Calculated properties

According to r2SCAN meta-GGA, ScTiB3 (space group Cmcm) has an ωp of 4.24 eV, a √⟨v_F²⟩ of 4.53 ×10⁵ m/s, an electrical resistivity times electron MFP of 13.0 ×10⁻¹⁶ Ω m², a lowest Drude plasma frequency of 2.65 eV, a highest plasma frequency ωp in any direction of 5.52 eV and a ρλ product along the best axis of 7.60 ×10⁻¹⁶ Ω m².

At the r2SCAN meta-GGA level, Sr6AgIn3 (space group P21/m) shows an ωp of 1.46 eV, a √⟨v_F²⟩ of 3.03 ×10⁵ m/s, an electrical resistivity times electron MFP of 75.0 ×10⁻¹⁶ Ω m², a lowest Drude plasma frequency of 1.02 eV, a highest plasma frequency ωp in any direction of 1.95 eV and a ρλ product along the best axis of 46.0 ×10⁻¹⁶ Ω m².

At the r2SCAN meta-GGA level, CaCu5In (space group R-3m) shows an ωp of 4.69 eV, a √⟨v_F²⟩ of 5.96 ×10⁵ m/s, an electrical resistivity times electron MFP of 14.2 ×10⁻¹⁶ Ω m², a lowest Drude plasma frequency of 4.08 eV, a highest plasma frequency ωp in any direction of 5.70 eV and a ρλ product along the best axis of 10.3 ×10⁻¹⁶ Ω m².

According to r2SCAN meta-GGA, Ba3Ca (space group Immm) has an ωp of 0.75 eV, a √⟨v_F²⟩ of 1.75 ×10⁵ m/s, an electrical resistivity times electron MFP of 168 ×10⁻¹⁶ Ω m², a lowest Drude plasma frequency of 0.66 eV, a highest plasma frequency ωp in any direction of 0.84 eV and a ρλ product along the best axis of 144 ×10⁻¹⁶ Ω m².

According to r2SCAN meta-GGA, Pt2Ga13 (space group P-1) has an ωp of 5.06 eV, a √⟨v_F²⟩ of 7.76 ×10⁵ m/s, an electrical resistivity times electron MFP of 16.0 ×10⁻¹⁶ Ω m², a lowest Drude plasma frequency of 4.07 eV, a highest plasma frequency ωp in any direction of 5.72 eV and a ρλ product along the best axis of 13.0 ×10⁻¹⁶ Ω m².

At the r2SCAN meta-GGA level, Mg2HfNi9 (space group R-3m) shows an ωp of 3.34 eV, a √⟨v_F²⟩ of 2.71 ×10⁵ m/s, an electrical resistivity times electron MFP of 13.6 ×10⁻¹⁶ Ω m², a lowest Drude plasma frequency of 2.89 eV, a highest plasma frequency ωp in any direction of 3.54 eV and a ρλ product along the best axis of 12.7 ×10⁻¹⁶ Ω m².

According to r2SCAN meta-GGA, Sm4Fe3B6 (space group C2/m) has an ωp of 1.45 eV, a √⟨v_F²⟩ of 2.13 ×10⁵ m/s, an electrical resistivity times electron MFP of 52.4 ×10⁻¹⁶ Ω m², a lowest Drude plasma frequency of 1.17 eV, a highest plasma frequency ωp in any direction of 1.71 eV and a ρλ product along the best axis of 39.5 ×10⁻¹⁶ Ω m².

According to r2SCAN meta-GGA, SrLa2Ag6 (space group P6/mmm) has an ωp of 4.11 eV, a √⟨v_F²⟩ of 4.95 ×10⁵ m/s, an electrical resistivity times electron MFP of 15.3 ×10⁻¹⁶ Ω m², a lowest Drude plasma frequency of 3.36 eV, a highest plasma frequency ωp in any direction of 4.45 eV and a ρλ product along the best axis of 13.7 ×10⁻¹⁶ Ω m².

At the r2SCAN meta-GGA level, NdB2C2 (space group P4/mbm) shows an ωp of 5.20 eV, a √⟨v_F²⟩ of 7.84 ×10⁵ m/s, an electrical resistivity times electron MFP of 15.3 ×10⁻¹⁶ Ω m², a lowest Drude plasma frequency of 5.01 eV, a highest plasma frequency ωp in any direction of 5.30 eV and a ρλ product along the best axis of 15.1 ×10⁻¹⁶ Ω m².

At the r2SCAN meta-GGA level, LaRu2Al10 (space group Cmcm) shows an ωp of 2.21 eV, a √⟨v_F²⟩ of 3.75 ×10⁵ m/s, an electrical resistivity times electron MFP of 40.9 ×10⁻¹⁶ Ω m², a lowest Drude plasma frequency of 2.05 eV, a highest plasma frequency ωp in any direction of 2.32 eV and a ρλ product along the best axis of 38.2 ×10⁻¹⁶ Ω m².

At the r2SCAN meta-GGA level, Ti2V2Ni (space group I4/mmm) shows an ωp of 3.21 eV, a √⟨v_F²⟩ of 2.28 ×10⁵ m/s, an electrical resistivity times electron MFP of 12.1 ×10⁻¹⁶ Ω m², a lowest Drude plasma frequency of 2.55 eV, a highest plasma frequency ωp in any direction of 3.49 eV and a ρλ product along the best axis of 10.0 ×10⁻¹⁶ Ω m².

According to r2SCAN meta-GGA, Au2AgIn (space group I4/mmm) has an ωp of 8.73 eV, a √⟨v_F²⟩ of 14.2 ×10⁵ m/s, an electrical resistivity times electron MFP of 9.20 ×10⁻¹⁶ Ω m², a lowest Drude plasma frequency of 8.58 eV, a highest plasma frequency ωp in any direction of 9.03 eV and a ρλ product along the best axis of 8.63 ×10⁻¹⁶ Ω m².